{"formula": "C15 ZrV2", "sg": "Fd-3m", "case": "Ti substituting for Zr, 1 in 8", "xc": "r²SCAN", "density of states within about 0.4 eV of the Fermi level [states/eV per atom]": 1.868}
{"formula": "MoTe2", "sg": "P21/m", "xc": "LDA", "density of states within about 0.4 eV of the Fermi level [states/eV per atom]": 0.378}